DFT results

compound; case; method; remark; core-level Zr 3d5/2 binding energy (from the vacuum level of the adsorbate-free surface, calibrated to one measured line) [eV]
bare monoclinic ZrO2(-111); "surface Zr atom (bonded to 6 O, and to Cl of the adsorbate; 0.8 Å below the adsorbate-free surface's top heavy atom; one of 2 alike) beside reacted SiMe3Cl (split into C3H9Si (on O) and Cl (on Zr)), coverage 0.75 per nm²"; HSE06 ΔSCF on r2SCAN+rVV10 geometries; "its lab check passed, but had no case like this; its calibration, in a metal, may not carry over; other products may be lower; less sure for a transition metal in a compound"; 186.72